DFT results

According to r2SCAN+rVV10, triclinic C20H36N4O10 (P-1) has a nearest-neighbour bond length d(H–O) of 0.96 Å, a nearest-neighbour bond length d(H–N) of 1.04 Å, a nearest-neighbour bond length d(C–H) of 1.07 Å, a nearest-neighbour bond length d(C–O) of 1.23 Å and a nearest-neighbour bond length d(C–N) of 1.34 Å.
At the r2SCAN level, tetragonal AlAu2Y2 (P4/mbm) shows a bandwidth of hyperbolic dispersion of 0.00 eV and an absorptive part ε2 of the interband dielectric function averaged from 800 to 2500 nm of 38.
At the r2SCAN level, Sc2Si3 (Fdd2) shows an absorptive part ε2 of the interband dielectric function averaged from 800 to 2500 nm of 45.
According to r2SCAN, tetragonal PtPd3Sr2Si4 (P-4m2) has a plasma energy of 5.09 eV, a Fermi velocity vF (rms) of 6.74 ×10⁵ m/s, a ρ0λ product of 13.1 ×10⁻¹⁶ Ω m², an ωp,min of 3.41 eV, a ħω_p (max) of 5.75 eV and a ρλ product along the best axis of 9.86 ×10⁻¹⁶ Ω m².
At the r2SCAN level, hexagonal Al3TmC3 (P63/mmc) shows a splitting of the top two valence bands of 0.20 eV.
According to r2SCAN+rVV10, tetragonal CoY5Te4 (I4/m) has a K/G of 1.59, a vl of 4.15 km/s, a sound velocity vT (shear mode) of 2.43 km/s, an average sound velocity of 2.69 km/s, a Debye temperature of 263 K and a κL,min of 0.54 W/m·K.
According to r2SCAN+U, CsTl2NpI8 (P-1) has a magnetic moment of 0.25 μB per atom.
At the r2SCAN level, orthorhombic AgPd5Sc2 (Pbam) shows a CIE L* of 82, a CIELAB a* of -2, a CIE 1976 b* coordinate of -6 and a chroma (C*ab) of 6.
According to r2SCAN+rVV10, triclinic KBr4 (P-1) has a density of states effective mass for electrons of 2.1 m0, a NC (300 K) of 7.4e+19 per cm³, a ΔE to next CB of 0.18 eV, a valence-band hole effective mass of 1.8 m0, a hole density-of-states effective mass of 4.1 m0 and an effective density of states in the valence band at 300 K of 2.1e+20 per cm³.
According to HSE06, triclinic C15H10Br2N2O2 (P-1) has a theoretical energy gap of 2.83 eV.
At the r2SCAN+rVV10 level, α-K2Te2 shows a mh (∥ ab) of 2.1 m0 and an effective mass of holes in the c direction of 0.63 m0.
At the r2SCAN+rVV10 level, BaAu2SbAs (P21/m) shows a stiffness coefficient c11 of 109 GPa, a stiffness coefficient c12 of 66.3 GPa, a stiffness coefficient c13 of 58.4 GPa, a stiffness coefficient c22 of 111 GPa, a stiffness coefficient c23 of 57.4 GPa and a stiffness coefficient c33 of 114 GPa.
According to r2SCAN, hexagonal SnGaSc4N2 (P-6m2) has an imaginary part of the interband dielectric function at 3 eV of 10 and an imaginary part of the interband dielectric function at 5 eV of 8.9.
At the r2SCAN level, tetragonal Al2AuPt2 (P4/mbm) (remark: elastically unstable) shows a calculated density of 13.8 g/cm³.
At the r2SCAN level, rhombohedral ZnRu3Y2 (R-3m) shows a μ_0M_s of 0.19 T and a spin polarization ratio at the Fermi level of -1 %.
At the r2SCAN level, monoclinic Ag2FeY8 (C2/m) shows a n(Y 4d) per atom summed over filled states of 2.1, a mean energy of the filled yttrium 4d states measured from the Fermi level of -1.16 eV, a n(Fe 3d) per atom summed over filled states of 6.7, a mean energy of the filled iron 3d states measured from the Fermi level of -2.25 eV, a n(Ag 4d) per atom summed over filled states of 9.7 and a mean energy of the filled silver 4d states measured from the Fermi level of -5.19 eV.
At the r2SCAN level, Ti6Co7Ga16 (I4/mmm) shows a mean Bader charge on titanium atoms of 1.26 e, a mean Bader charge on cobalt atoms of -0.65 e and a mean Bader charge on gallium atoms of -0.19 e.
According to r2SCAN, tetragonal Zn2Au4La (I4/mmm) has an imaginary part of the interband dielectric function at 0.5 eV of 59, an imaginary part of the interband dielectric function at 0.75 eV of 38, an imaginary part of the interband dielectric function at 1 eV of 26, an imaginary part of the interband dielectric function at 1.25 eV of 22, an imaginary part of the interband dielectric function at 1.5 eV of 25 and an imaginary part of the interband dielectric function at 2 eV of 20.
According to HSE06, trigonal ZnCuYAs2 (P3m1) has a theoretical Eg^dir of 1.18 eV and a theoretical band-gap energy (incl. SOC) of 0.39 eV.
According to r2SCAN, Sr2CuAu4Al3 (P-4m2) has a mean Bader charge on strontium atoms of 1.43 e, a mean Bader charge on copper atoms of 0.03 e, a mean Bader charge on gold atoms of -1.90 e and a mean Bader charge on aluminum atoms of 1.57 e.
At the r2SCAN+rVV10 level, Sn2SeS (Pmc21) shows a hole density-of-states effective mass of 0.53 m0, an effective density of states in the valence band at 300 K of 9.7e+18 per cm³ and a splitting of the top two valence bands of 0.28 eV.
At the r2SCAN level, orthorhombic CuGdCaS3 (Cmcm) shows an electron m* (∥ a) of 0.37 m0, an electron effective mass along [010] of 1.4 m0 and an electron m* (∥ c) of 2.9 m0.
According to r2SCAN+rVV10, tetragonal YCsTe4 (P4/nbm) has an effective mass of electrons in the (001) plane of 0.42 m0 and an electron m* (∥ c) of 4.6 m0.
According to r2SCAN, tetragonal MnWTa4 (P4/mmm) has a DOS at the Fermi level of 0.66 per eV per atom.